First-principles data

amorphous GaZnO_x (Ga/Zn = 1/1), O atom (of a hydroxyl; neighbours Ga at 1.87 Å (which has 4 O), Zn at 2.00 Å (4 O); H at 0.966 Å; 0.97 Å from the defect) at interstitial H (charge +1; as a hydroxyl; nearest metals Ga at 2.4 Å, Zn at 2.6 Å, Ga at 3.2 Å, Zn at 3.4 Å and Zn at 3.6 Å) by r²SCAN with half a core hole (remark: such values missed their lab check; a learned potential made the glass; includes a lasting rearrangement of the glass) => shift of the onset of the O K-edge absorption (relative to the same atom without the defect) 2.48 eV, shift of the centroid of the O K-edge absorption (relative to the same atom without the defect) 1.40 eV
a-InGaZnO (In:Ga:Zn = 2:1:3), hydroxyl's O at interstitial H (charge +1) by r²SCAN with a full core hole (remark: such values missed their lab check; a learned potential made the glass; some sites include a lasting rearrangement of the glass) => shift of the onset of the O K-edge absorption (relative to the same atom without the defect, mean over 29 sites) 1.77 eV, shift of the onset of the O K-edge absorption (relative to the same atom without the defect, lowest of 29 sites) 1.03 eV, shift of the onset of the O K-edge absorption (relative to the same atom without the defect, highest of 29 sites) 2.54 eV, scatter (1σ) of the shift of the onset of the O K-edge absorption (over 29 sites) 0.32 eV, shift of the onset of the O K-edge absorption (relative to the same atom without the defect, mean over the 8 sites where it's bonded to 2 In and 1 Zn) 1.74 eV, shift of the onset of the O K-edge absorption (relative to the same atom without the defect, mean over the 3 sites where it's bonded to 3 In) 2.07 eV
amorphous GaZnO_x (Ga/Zn = 2/1), O atom (neighbours Ga at 1.84 Å (which has 4 O), Ga at 1.95 Å (3 O), Zn at 2.03 Å (4 O), Zn at 2.38 Å (5 O); 3.26 Å from the defect) at an O vacancy (charge 0; the missing O was bonded to 2 Ga and 1 Zn; nearest metals Ga at 1.5 Å, Ga at 1.5 Å, Zn at 2.3 Å, Ga at 2.9 Å and Ga at 3.3 Å) by r²SCAN with half a core hole (remark: such values missed their lab check; a learned potential made the glass) => shift of the onset of the O K-edge absorption (relative to the same atom without the defect) -0.57 eV, shift of the centroid of the O K-edge absorption (relative to the same atom without the defect) 0.01 eV
amorphous InGaO_x (In/Ga = 1/2), O atom (neighbours Ga at 1.88 Å (which has 4 O), Ga at 1.88 Å (5 O), In at 2.20 Å (5 O); 2.26 Å from the defect) at an O vacancy (charge +2; the missing O was bonded to 2 In and 2 Ga; nearest metals In at 2.0 Å, Ga at 2.3 Å, Ga at 2.4 Å, In at 2.5 Å and In at 3.5 Å) by r²SCAN with a full core hole (remark: such values missed their lab check; a learned potential made the glass) => shift of the onset of the O K-edge absorption (relative to the same atom without the defect) -0.22 eV, shift of the centroid of the O K-edge absorption (relative to the same atom without the defect) 0.22 eV
amorphous Ga2O3, O atom (neighbours Ga at 1.86 Å (which has 4 O), Ga at 1.87 Å (4 O), Ga at 1.92 Å (4 O); 2.07 Å from the defect) at an O vacancy (charge +2; the missing O was bonded to 3 Ga; nearest metals Ga at 2.1 Å, Ga at 2.2 Å, Ga at 3.0 Å, Ga at 3.1 Å and Ga at 3.3 Å) by LAK with a full core hole on r²SCAN geometries (remark: such values missed their lab check; a learned potential made the glass) => shift of the onset of the O K-edge absorption (relative to the same atom without the defect) 0.38 eV, shift of the centroid of the O K-edge absorption (relative to the same atom without the defect) -0.32 eV
a-InGaZnO (In:Ga:Zn = 2:3:1), O atom (neighbours Ga at 1.92 Å (which has 4 O), Ga at 1.99 Å (5 O), In at 2.29 Å (5 O), In at 2.49 Å (5 O); 2.53 Å from the defect) at an O vacancy (charge +2; the missing O was bonded to 2 In and 2 Ga; nearest metals Ga at 2.1 Å, In at 2.3 Å, Ga at 2.4 Å, In at 2.7 Å and Ga at 3.3 Å) by r²SCAN with half a core hole (remark: such values missed their lab check; a learned potential made the glass) => shift of the onset of the O K-edge absorption (relative to the same atom without the defect) 0.19 eV, shift of the centroid of the O K-edge absorption (relative to the same atom without the defect) -0.21 eV
a-InGaZnO (In:Ga:Zn = 1:1:2), O atom (neighbours Zn at 1.87 Å (which has 3 O), Zn at 1.96 Å (4 O), Zn at 1.97 Å (5 O), In at 2.26 Å (5 O); 2.96 Å from the defect) at an O vacancy (charge +2; the missing O was bonded to 1 Ga and 2 Zn; nearest metals Zn at 2.4 Å, Zn at 2.5 Å, Ga at 3.0 Å, Zn at 3.1 Å and Ga at 3.3 Å) by r²SCAN with half a core hole (remark: such values missed their lab check; a learned potential made the glass) => shift of the onset of the O K-edge absorption (relative to the same atom without the defect) -0.54 eV, shift of the centroid of the O K-edge absorption (relative to the same atom without the defect) 0.06 eV
amorphous InGaO_x (In/Ga = 2/1), O atom (neighbours Ga at 2.07 Å (which has 6 O), In at 2.11 Å (6 O), In at 2.14 Å (6 O), In at 2.42 Å (7 O); 3.67 Å from the defect) at an O vacancy (charge +2; the missing O was bonded to 2 In and 2 Ga; nearest metals In at 1.8 Å, Ga at 2.1 Å, In at 2.2 Å, Ga at 2.6 Å and Ga at 3.4 Å) by r²SCAN with half a core hole (remark: such values missed their lab check; a learned potential made the glass; includes a lasting rearrangement of the glass) => shift of the onset of the O K-edge absorption (relative to the same atom without the defect) 0.15 eV, shift of the centroid of the O K-edge absorption (relative to the same atom without the defect) -0.02 eV
amorphous In-Zn oxide (In:Zn = 2:1), O atom (of a hydroxyl; neighbours Zn at 1.99 Å (which has 4 O), In at 2.30 Å (6 O), In at 2.46 Å (6 O); H at 0.983 Å; 0.98 Å from the defect) at interstitial H (charge +1; as a hydroxyl; nearest metals Zn at 2.4 Å, Zn at 2.6 Å, In at 2.7 Å, In at 2.9 Å and In at 2.9 Å) by LAK with a full core hole on r²SCAN geometries (remark: such values missed their lab check; a learned potential made the glass) => shift of the onset of the O K-edge absorption (relative to the same atom without the defect) 2.34 eV, shift of the centroid of the O K-edge absorption (relative to the same atom without the defect) 0.89 eV
amorphous InGaO_x (In/Ga = 1/5), O atom (neighbours Ga at 1.91 Å (which has 5 O), In at 2.12 Å (6 O), In at 2.13 Å (5 O); 2.78 Å from the defect) at an O vacancy (charge 0; the missing O was bonded to 1 In and 2 Ga; nearest metals In at 1.5 Å, Ga at 1.8 Å, Ga at 2.5 Å, Ga at 3.4 Å and Ga at 3.7 Å) by r²SCAN with a full core hole (remark: such values missed their lab check; a learned potential made the glass) => shift of the onset of the O K-edge absorption (relative to the same atom without the defect) -0.61 eV, shift of the centroid of the O K-edge absorption (relative to the same atom without the defect) 0.39 eV
a-InGaZnO (In:Ga:Zn = 1:3:2), O atom (neighbours Ga at 1.84 Å (which has 4 O), Zn at 1.90 Å (4 O), Zn at 1.91 Å (4 O); 3.25 Å from the defect) at an O vacancy (charge 0; the missing O was bonded to 2 In and 1 Ga; nearest metals In at 1.3 Å, In at 1.8 Å, Ga at 2.9 Å, Zn at 3.3 Å and Zn at 3.5 Å) by r²SCAN with a full core hole (remark: such values missed their lab check; a learned potential made the glass) => shift of the onset of the O K-edge absorption (relative to the same atom without the defect) -0.33 eV, shift of the centroid of the O K-edge absorption (relative to the same atom without the defect) 0.14 eV
a-InGaZnO (In:Ga:Zn = 1:3:6), O atom (neighbours Ga at 1.85 Å (which has 4 O), Zn at 1.97 Å (3 O), Zn at 2.04 Å (5 O), Zn at 2.21 Å (4 O); 2.92 Å from the defect) at an O vacancy (charge 0; the missing O was bonded to 1 Ga and 3 Zn; nearest metals Ga at 1.6 Å, Zn at 1.6 Å, Zn at 2.1 Å, Zn at 2.4 Å and Ga at 3.4 Å) by LAK with a full core hole on r²SCAN geometries (remark: such values missed their lab check; a learned potential made the glass) => shift of the onset of the O K-edge absorption (relative to the same atom without the defect) -0.08 eV, shift of the centroid of the O K-edge absorption (relative to the same atom without the defect) 0.20 eV